1. Y2BiO2 (I4/mmm), (100) surface, 9.7 Å film: DFT-LDA work function 3.21 eV
2. pyrite-type copper diselenide(001), slab thickness = 6.1 Å: DFT (PBEsol) work function 5.25 eV